CdZnSbAs in P2_12_12_1, temperature: 600, bands: hse06, carriers: holes, doping: 19 / AMSET without the carriers' screening of phonons (r2SCAN's bands fitted to HSE06's, without spin-orbit coupling) / mobility of holes at 600 K by AMSET 136 cm²/(V s) / mobility of holes at 600 K by AMSET along the second-best axis 155 cm²/(V s) / share of polar phonons in the pure crystal's scattering of holes at 600 K 98 % / rate at which polar phonons scatter holes in the pure crystal at 600 K 43.9 per ps / mobility with 10¹⁹ holes per cm³ at 600 K by AMSET 117 cm²/(V s) / conductivity with 10¹⁹ holes per cm³ at 600 K by AMSET 188 S/cm
NaInSb2 in P21 / AMSET without the carriers' screening of phonons (r2SCAN's bands fitted to HSE06's, with spin-orbit coupling) / mobility of holes at 600 K by AMSET 26 cm²/(V s) / peak power factor with holes at 600 K by AMSET 17.1 μW/(cm K²) / Seebeck coefficient with 10¹⁹ holes per cm³ at 600 K by AMSET 365 μV/K / peak figure of merit with holes at 600 K for an assumed lattice 0.48 / mobility of holes at 600 K by AMSET along the second-best axis 27 cm²/(V s) / rate at which polar phonons scatter holes in the pure crystal at 600 K 85.2 per ps
HgZnSn2P4 in I-42m, temperature: 600, bands: hse06, carriers: holes, doping: 19 / AMSET without the carriers' screening of phonons (r2SCAN's bands fitted to HSE06's, with spin-orbit coupling) / mobility of holes at 600 K by AMSET 77 cm²/(V s) / mobility of holes at 600 K by AMSET along the second-best axis 78 cm²/(V s) / share of polar phonons in the pure crystal's scattering of holes at 600 K 90 % / rate at which polar phonons scatter holes in the pure crystal at 600 K 42.5 per ps / mobility with 10¹⁹ holes per cm³ at 600 K by AMSET 58 cm²/(V s) / conductivity with 10¹⁹ holes per cm³ at 600 K by AMSET 93 S/cm
Sr3LuBi3 in P2_13, temperature: 600, bands: hse06, carriers: holes, doping: 19 / AMSET without the carriers' screening of phonons (r2SCAN's bands fitted to HSE06's, with spin-orbit coupling) / mobility of holes at 600 K by AMSET 91 cm²/(V s) / mobility of holes at 600 K by AMSET along the second-best axis 91 cm²/(V s) / share of polar phonons in the pure crystal's scattering of holes at 600 K 98 % / rate at which polar phonons scatter holes in the pure crystal at 600 K 85.5 per ps / mobility with 10¹⁹ holes per cm³ at 600 K by AMSET 83 cm²/(V s) / conductivity with 10¹⁹ holes per cm³ at 600 K by AMSET 134 S/cm
MgTe9 in C2, temperature: 600, bands: hse06, carriers: holes, doping: 19 / AMSET without the carriers' screening of phonons (r2SCAN's bands fitted to HSE06's, with spin-orbit coupling) / mobility of holes at 600 K by AMSET 34 cm²/(V s) / mobility of holes at 600 K by AMSET along the second-best axis 42 cm²/(V s) / share of polar phonons in the pure crystal's scattering of holes at 600 K 88 % / rate at which polar phonons scatter holes in the pure crystal at 600 K 55.3 per ps / mobility with 10¹⁹ holes per cm³ at 600 K by AMSET 31 cm²/(V s) / conductivity with 10¹⁹ holes per cm³ at 600 K by AMSET 49 S/cm
CdZnTe2 in R3m, temperature: 600, bands: hse06, carriers: holes, doping: 19 / AMSET without the carriers' screening of phonons (r2SCAN's bands fitted to HSE06's, with spin-orbit coupling) / mobility of holes at 600 K by AMSET 27 cm²/(V s) / mobility of holes at 600 K by AMSET along the second-best axis 33 cm²/(V s) / share of polar phonons in the pure crystal's scattering of holes at 600 K 94 % / rate at which polar phonons scatter holes in the pure crystal at 600 K 112.8 per ps / mobility with 10¹⁹ holes per cm³ at 600 K by AMSET 22 cm²/(V s) / conductivity with 10¹⁹ holes per cm³ at 600 K by AMSET 35 S/cm
AgCu2VSe4 in P-42m, temperature: 600, bands: hse06, carriers: holes, doping: 19 / AMSET without the carriers' screening of phonons (r2SCAN's bands fitted to HSE06's, with spin-orbit coupling) / mobility of holes at 600 K by AMSET 46 cm²/(V s) / mobility of holes at 600 K by AMSET along the second-best axis 35 cm²/(V s) / share of polar phonons in the pure crystal's scattering of holes at 600 K 87 % / rate at which polar phonons scatter holes in the pure crystal at 600 K 42.2 per ps / mobility with 10¹⁹ holes per cm³ at 600 K by AMSET 28 cm²/(V s) / conductivity with 10¹⁹ holes per cm³ at 600 K by AMSET 44 S/cm
Cu4Pt3O8 in R-3m, temperature: 600, bands: hse06, carriers: holes, doping: 19 / AMSET without the carriers' screening of phonons (r2SCAN's bands fitted to HSE06's, with spin-orbit coupling) / mobility of holes at 600 K by AMSET 2 cm²/(V s) / mobility of holes at 600 K by AMSET along the second-best axis 2 cm²/(V s) / share of polar phonons in the pure crystal's scattering of holes at 600 K 98 % / rate at which polar phonons scatter holes in the pure crystal at 600 K 509.4 per ps / mobility with 10¹⁹ holes per cm³ at 600 K by AMSET 2 cm²/(V s) / conductivity with 10¹⁹ holes per cm³ at 600 K by AMSET 3 S/cm
Cu2ZnTiTe4 in P-42m, temperature: 600, bands: hse06, carriers: holes, doping: 19 / AMSET without the carriers' screening of phonons (r2SCAN's bands fitted to HSE06's, with spin-orbit coupling) / mobility of holes at 600 K by AMSET 45 cm²/(V s) / mobility of holes at 600 K by AMSET along the second-best axis 66 cm²/(V s) / share of polar phonons in the pure crystal's scattering of holes at 600 K 91 % / rate at which polar phonons scatter holes in the pure crystal at 600 K 56.4 per ps / mobility with 10¹⁹ holes per cm³ at 600 K by AMSET 33 cm²/(V s) / conductivity with 10¹⁹ holes per cm³ at 600 K by AMSET 52 S/cm
CaPb4Te5 in I4/m, temperature: 600, bands: hse06, carriers: holes, doping: 19 / AMSET without the carriers' screening of phonons (r2SCAN's bands fitted to HSE06's, with spin-orbit coupling) / mobility of holes at 600 K by AMSET 44 cm²/(V s) / mobility of holes at 600 K by AMSET along the second-best axis 44 cm²/(V s) / share of polar phonons in the pure crystal's scattering of holes at 600 K 97 % / rate at which polar phonons scatter holes in the pure crystal at 600 K 140.7 per ps / mobility with 10¹⁹ holes per cm³ at 600 K by AMSET 43 cm²/(V s) / conductivity with 10¹⁹ holes per cm³ at 600 K by AMSET 69 S/cm
CaSnN2 in Fd-3m, temperature: 600, bands: hse06, carriers: holes, doping: 19 / AMSET without the carriers' screening of phonons (r2SCAN's bands fitted to HSE06's, with spin-orbit coupling) / mobility of holes at 600 K by AMSET 7 cm²/(V s) / mobility of holes at 600 K by AMSET along the second-best axis 7 cm²/(V s) / share of polar phonons in the pure crystal's scattering of holes at 600 K 88 % / rate at which polar phonons scatter holes in the pure crystal at 600 K 156.8 per ps / mobility with 10¹⁹ holes per cm³ at 600 K by AMSET 6 cm²/(V s) / conductivity with 10¹⁹ holes per cm³ at 600 K by AMSET 10 S/cm
Cs3In13As10 in R3m, temperature: 600, bands: hse06, carriers: holes, doping: 19 / AMSET without the carriers' screening of phonons (r2SCAN's bands fitted to HSE06's, with spin-orbit coupling) / mobility of holes at 600 K by AMSET 22 cm²/(V s) / mobility of holes at 600 K by AMSET along the second-best axis 22 cm²/(V s) / share of polar phonons in the pure crystal's scattering of holes at 600 K 94 % / rate at which polar phonons scatter holes in the pure crystal at 600 K 80.6 per ps / mobility with 10¹⁹ holes per cm³ at 600 K by AMSET 17 cm²/(V s) / conductivity with 10¹⁹ holes per cm³ at 600 K by AMSET 28 S/cm
InSbSi2Te6 in R3, temperature: 600, bands: hse06, carriers: holes, doping: 19 / AMSET without the carriers' screening of phonons (r2SCAN's bands fitted to HSE06's, with spin-orbit coupling) / mobility of holes at 600 K by AMSET 8 cm²/(V s) / mobility of holes at 600 K by AMSET along the second-best axis 9 cm²/(V s) / share of polar phonons in the pure crystal's scattering of holes at 600 K 88 % / rate at which polar phonons scatter holes in the pure crystal at 600 K 190.4 per ps / mobility with 10¹⁹ holes per cm³ at 600 K by AMSET 7 cm²/(V s) / conductivity with 10¹⁹ holes per cm³ at 600 K by AMSET 11 S/cm
LiCuAsP3 in P2_1, temperature: 600, bands: hse06, carriers: holes, doping: 19 / AMSET without the carriers' screening of phonons (r2SCAN's bands fitted to HSE06's, with spin-orbit coupling) / mobility of holes at 600 K by AMSET 103 cm²/(V s) / mobility of holes at 600 K by AMSET along the second-best axis 127 cm²/(V s) / share of polar phonons in the pure crystal's scattering of holes at 600 K 65 % / rate at which polar phonons scatter holes in the pure crystal at 600 K 16.6 per ps / mobility with 10¹⁹ holes per cm³ at 600 K by AMSET 58 cm²/(V s) / conductivity with 10¹⁹ holes per cm³ at 600 K by AMSET 94 S/cm
HgAsP in P4_12_12, temperature: 600, bands: hse06, carriers: holes, doping: 19 / AMSET without the carriers' screening of phonons (r2SCAN's bands fitted to HSE06's, with spin-orbit coupling) / mobility of holes at 600 K by AMSET 46 cm²/(V s) / mobility of holes at 600 K by AMSET along the second-best axis 33 cm²/(V s) / share of polar phonons in the pure crystal's scattering of holes at 600 K 95 % / rate at which polar phonons scatter holes in the pure crystal at 600 K 85.0 per ps / mobility with 10¹⁹ holes per cm³ at 600 K by AMSET 41 cm²/(V s) / conductivity with 10¹⁹ holes per cm³ at 600 K by AMSET 66 S/cm
TlAu2InTe4 in I222, temperature: 600, bands: hse06, carriers: holes, doping: 19 / AMSET without the carriers' screening of phonons (r2SCAN's bands fitted to HSE06's, with spin-orbit coupling) / mobility of holes at 600 K by AMSET 14 cm²/(V s) / mobility of holes at 600 K by AMSET along the second-best axis 10 cm²/(V s) / share of polar phonons in the pure crystal's scattering of holes at 600 K 86 % / rate at which polar phonons scatter holes in the pure crystal at 600 K 95.8 per ps / mobility with 10¹⁹ holes per cm³ at 600 K by AMSET 12 cm²/(V s) / conductivity with 10¹⁹ holes per cm³ at 600 K by AMSET 19 S/cm
chalcopyrite Ga2SbAs / AMSET without the carriers' screening of phonons (r2SCAN's bands fitted to HSE06's, with spin-orbit coupling) / mobility of holes at 600 K by AMSET 208 cm²/(V s) / Seebeck coefficient with 10¹⁹ holes per cm³ at 600 K by AMSET 334 μV/K / mobility of holes at 600 K by AMSET along the second-best axis 203 cm²/(V s) / rate at which polar phonons scatter holes in the pure crystal at 600 K 17.5 per ps / share of polar phonons in the pure crystal's scattering of holes at 600 K 80 % / conductivity with 10¹⁹ holes per cm³ at 600 K by AMSET 201 S/cm
In5As3Se3 in Pmm2 / AMSET without the carriers' screening of phonons (r2SCAN's bands fitted to HSE06's, with spin-orbit coupling) / mobility of holes at 600 K by AMSET 7 cm²/(V s) / peak power factor with holes at 600 K by AMSET 7.3 μW/(cm K²) / Seebeck coefficient with 10¹⁹ holes per cm³ at 600 K by AMSET 436 μV/K / peak figure of merit with holes at 600 K for an assumed lattice 0.32 / mobility of holes at 600 K by AMSET along the second-best axis 3 cm²/(V s) / rate at which polar phonons scatter holes in the pure crystal at 600 K 211.1 per ps
GaGe2AsTe6 in R3, temperature: 600, bands: hse06, carriers: holes, doping: 19 / AMSET without the carriers' screening of phonons (r2SCAN's bands fitted to HSE06's, with spin-orbit coupling) / mobility of holes at 600 K by AMSET 40 cm²/(V s) / mobility of holes at 600 K by AMSET along the second-best axis 58 cm²/(V s) / share of polar phonons in the pure crystal's scattering of holes at 600 K 89 % / rate at which polar phonons scatter holes in the pure crystal at 600 K 81.5 per ps / mobility with 10¹⁹ holes per cm³ at 600 K by AMSET 32 cm²/(V s) / conductivity with 10¹⁹ holes per cm³ at 600 K by AMSET 52 S/cm
CdAsP in I2_12_12_1, temperature: 600, bands: hse06, carriers: holes, doping: 19 / AMSET without the carriers' screening of phonons (r2SCAN's bands fitted to HSE06's, with spin-orbit coupling) / mobility of holes at 600 K by AMSET 32 cm²/(V s) / mobility of holes at 600 K by AMSET along the second-best axis 27 cm²/(V s) / share of polar phonons in the pure crystal's scattering of holes at 600 K 99 % / rate at which polar phonons scatter holes in the pure crystal at 600 K 96.2 per ps / mobility with 10¹⁹ holes per cm³ at 600 K by AMSET 29 cm²/(V s) / conductivity with 10¹⁹ holes per cm³ at 600 K by AMSET 47 S/cm
Pb2SeS in R-3m, temperature: 600, bands: hse06, carriers: holes, doping: 19 / AMSET without the carriers' screening of phonons (r2SCAN's bands fitted to HSE06's, with spin-orbit coupling) / mobility of holes at 600 K by AMSET 144 cm²/(V s) / mobility of holes at 600 K by AMSET along the second-best axis 149 cm²/(V s) / share of polar phonons in the pure crystal's scattering of holes at 600 K 98 % / rate at which polar phonons scatter holes in the pure crystal at 600 K 94.3 per ps / mobility with 10¹⁹ holes per cm³ at 600 K by AMSET 125 cm²/(V s) / conductivity with 10¹⁹ holes per cm³ at 600 K by AMSET 202 S/cm
AgAlTe2 in I-42d, temperature: 600, bands: hse06, carriers: holes, doping: 19 / AMSET without the carriers' screening of phonons (r2SCAN's bands fitted to HSE06's, with spin-orbit coupling) / mobility of holes at 600 K by AMSET 39 cm²/(V s) / mobility of holes at 600 K by AMSET along the second-best axis 36 cm²/(V s) / share of polar phonons in the pure crystal's scattering of holes at 600 K 93 % / rate at which polar phonons scatter holes in the pure crystal at 600 K 72.1 per ps / mobility with 10¹⁹ holes per cm³ at 600 K by AMSET 28 cm²/(V s) / conductivity with 10¹⁹ holes per cm³ at 600 K by AMSET 45 S/cm
KBiTe2 in R-3m, temperature: 600, bands: hse06, carriers: holes, doping: 19 / AMSET without the carriers' screening of phonons (r2SCAN's bands fitted to HSE06's, with spin-orbit coupling) / mobility of holes at 600 K by AMSET 3 cm²/(V s) / mobility of holes at 600 K by AMSET along the second-best axis 4 cm²/(V s) / share of polar phonons in the pure crystal's scattering of holes at 600 K 95 % / rate at which polar phonons scatter holes in the pure crystal at 600 K 446.5 per ps / mobility with 10¹⁹ holes per cm³ at 600 K by AMSET 2 cm²/(V s) / conductivity with 10¹⁹ holes per cm³ at 600 K by AMSET 4 S/cm
rock-salt indium nitride / AMSET without the carriers' screening of phonons (r2SCAN's bands fitted to HSE06's, with spin-orbit coupling) / mobility of holes at 600 K by AMSET 18 cm²/(V s) / peak power factor with holes at 600 K by AMSET 87.7 μW/(cm K²) / Seebeck coefficient with 10¹⁹ holes per cm³ at 600 K by AMSET 585 μV/K / peak figure of merit with holes at 600 K for an assumed lattice 2.46 / mobility of holes at 600 K by AMSET along the second-best axis 18 cm²/(V s) / rate at which polar phonons scatter holes in the pure crystal at 600 K 150.4 per ps